First-principles data

1. tetragonal CsLiMnP₂ (I4̄m2, no. 119): GGA-PBE calculated density 3.57 g/cc, cohesive energy 3.04 eV/atom, DOS at E_F 0.33 per eV per atom
2. rhombohedral Li₈Sr₂Ga₉ (R3̄m, no. 166): r2SCAN meta-GGA calculated density 4.02 g/cc, cohesive energy 2.52 eV/atom
3. monoclinic PtI₃Cl (Cc, no. 9): r²SCAN+rVV10 calculated density 6.10 g/cc, energy above the convex hull of competing phases 35 meV atom⁻¹, cohesive energy 2.63 eV/atom
4. LiFe2(PO4)2 (Cm): r²SCAN+U calculated density 3.78 g/cc
5. trigonal K₂Fe₄O₇ (P3̄1m, no. 162): GGA-PBE calculated density 4.23 g/cc, energy above the convex hull of competing phases 32 meV atom⁻¹, cohesive energy 4.73 eV/atom
6. Co2Al2Si (P-4c2): GGA-PBE calculated density 5.20 g/cc, energy above the convex hull of competing phases 129 meV atom⁻¹, cohesive energy 4.71 eV/atom, DOS at E_F 0.30 per eV per atom
7. K2CdSn (Cmcm): r2SCAN meta-GGA calculated density 3.39 g/cc, cohesive energy 1.80 eV/atom
8. SrNi2O4Br (P21/m): r²SCAN+rVV10 calculated density 4.60 g/cc, energy above the convex hull of competing phases -10 meV atom⁻¹, cohesive energy 4.70 eV/atom
9. hexagonal RaGe₃ (P6₃/mmc, no. 194): r2SCAN meta-GGA calculated density 6.65 g/cc, energy above the convex hull of competing phases 97 meV atom⁻¹, cohesive energy 3.59 eV/atom, DOS at E_F 0.28 per eV per atom
10. mercury pyroantimonate pyrochlore: r2SCAN meta-GGA calculated density 8.94 g/cc, energy above the convex hull of competing phases -58 meV atom⁻¹, cohesive energy 3.53 eV/atom
11. monoclinic LaLuMgHfO₆ (P2₁, no. 4): r2SCAN meta-GGA calculated density 8.16 g/cc, cohesive energy 6.95 eV/atom
12. hexagonal Zr₁₀Pb₃Bi₅ (P6̄2m, no. 189): r2SCAN meta-GGA calculated density 10.06 g/cc, energy above the convex hull of competing phases 21 meV atom⁻¹, cohesive energy 4.68 eV/atom, DOS at E_F 0.54 per eV per atom